Computed values

Calculations on trigonal ordered Ge0.25Si0.75O2 (space group P312, no. 149) with WC (remark: doubtful: it includes the strain energy of another functional's geometry) yield an energy relative to the P3 order of -1.011 meV/atom.